Simulation summary

The (11-20) surface of SnPbSSe [P3m1] (8.1 Å film) was studied in HSE03 (remark: doubtful: the cells may differ in a second way, such as a distortion that only some of them made, so their differences needn't come from the stated change), where its calculated minimum direct band gap equals 1.440 eV.
Experiment gives bulk NaCl (NaCl structure, Fm-3m) a band gap of 8.5 eV (approximate value). A (001)-oriented surface of halite (NaCl) (8.4 Å thick) was studied in HSE06@PBE, where its calculated minimum direct band gap equals 6.347 eV.